Simulation summary

crystal & space group & functional & r2SCAN gap without the coupling [eV] \\
\hline
ordered SrSe0.5S0.5 & P4/nmm, tetragonal & r2SCAN & 2.68 \\
CsAgCu2Cl4 & I222 & r2SCAN & 2.39 \\